Simulation summary

| crystal | system | method | remark | result |
|---|---|---|---|---|
| H_i in a-In-Ti-O (In:Ti = 5:1) | - | DFT (r2SCAN) | a learned potential made the glass; the activation energy is too high, to judge by measurements on In-Ga-Zn oxides | inter-sample standard deviation of the long-range activation barrier for migration from the deepest site, charge state +1 0.12 eV |
| (2×1)-reconstructed Si(100) surface with each dimer atom capped by one F | surface Si atom (bonded to 3 Si, and to N of the adsorbate; 1.4 Å below the adsorbate-free surface's top heavy atom) beside reacted Ti(NMe2)4 (split into C6H18FN3Ti (with F from the slab, with no bond to the surface) and C2H6N (on Si)), surface coverage 0.85 nm⁻² | r²SCAN ΔSCF on r²SCAN+rVV10 geometries | its lab check passed, but had no case like this; other products may be lower | E_B(Si 2p3/2) (adsorbate-free surface E_vac = 0, calibrated to one experimental line) 106.09 eV; XPS chemical shift of Si 2p3/2 from the substrate component 0.54 eV; initial-state contribution to the Si 2p3/2 core-level shift relative to the substrate peak 0.23 eV; final-state contribution to the Si 2p3/2 core-level shift relative to the substrate peak 0.31 eV |
| gaseous Si(SH)3 | name: tris(sulfanyl)silicon | G0W0@ωB97X-D3(BJ)//ωB97X-D3(BJ) | not checked against measurements | ionisation energy of occupied level 1, counted from the highest, degenerate levels grouped 8.0 eV; ionisation energy of occupied level 2, counted from the highest, degenerate levels grouped 10.1 eV; ionisation energy of occupied level 3, counted from the highest, degenerate levels grouped 10.3 eV; ionisation energy of occupied level 4, counted from the highest, degenerate levels grouped 10.5 eV; ionisation energy of occupied level 5, counted from the highest, degenerate levels grouped 10.9 eV; ionisation energy of occupied level 6, counted from the highest, degenerate levels grouped 11.9 eV |
| m-ZrO2 | Cd on the Zr site (Cd_{Zr}), charge -1, spin 1/2, about C1 symmetry, nucleus: Zr with 7 O at 1.99 to 2.32 Å, 4.71 Å from the atom with the most spin | DD-PBE0 on HSE06 geometries | this charge is never the stable one | quadrupolar coupling constant of ⁹¹Zr -18.7 MHz; Voronoi atomic spin population ρ 0.002 electrons |
| (10-10) facet of wurtzite-structure ZnO, bare before replacement of O by 2 F at 6.0 nm⁻² | recoil ejection of ZnF from the surface, outward-normal kick to the whole ZnF group incl. shared ligands, 1 Zn-O, 2 Zn-F and 1 F-Zn bonds to the surface, Zn 0.75 Å below the highest atom, 1.34 nm² cell, 0 K | r²SCAN+rVV10 on r²SCAN geometries | not checked against measurements | frozen-geometry removal energy E_rem of neutral ZnF 8.63 eV |
| amorphous In-Ga mixed oxide with a molar In-to-Ga ratio of 3:1 | O atom (bonded to 3 In; 2.93 Å from the defect) at an O vacancy holding two H (charge +2; as one H on metal and a hydroxyl; the missing O was bonded to 3 In and 1 Ga; nearest metals In at 2.1 Å, Ga at 2.2 Å, In at 2.2 Å, In at 2.5 Å and In at 3.4 Å) | DFT (r2SCAN) | such values missed their lab check; a learned potential made the glass | C_Q (e²qQ/h) of ¹⁷O 5.39 MHz; electric-field-gradient (EFG) asymmetry η 0.25 |
| gaseous MnCp(C2Me2)(CO)⁺ | doublet, cation of: (2-butyne)(carbonyl)(cyclopentadienyl)manganese | ωB97M-V//ωB97X-D3(BJ) | a ground state's spin is unsure | sextet–doublet electronic energy difference, E(sextet) − E(doublet) -0.19 eV; quartet-state electronic energy with respect to the doublet state -0.11 eV |
| clean Si0.75Ge0.25(001)-(2×1) surface | band of the antisymmetric P-H stretch of PH2 bonded to Si (one mode per cell) at the reacting site after the step PH3(g) → PH2* + H* (at the two atoms of one dimer (bare Si and bare Si)), A_cell = 2.4 nm² | DFT (PBEsol) | the product may have lower forms | harmonic vibrational frequency 2279 cm⁻¹ |